rev-vdW-DF2 predicts that Zn(N(CH3)2)(C2H5) adsorbed on Mo(110) has a ΔZPE of adsorption of -0.01 eV, a net charge of the adsorbed species by Bader analysis of -0.40 e, an adsorption-induced work function change at a coverage of one adsorbate per 1.12 nm² of -0.43 eV and a highest harmonic vibrational frequency of the adsorbate of 2980 cm^-1.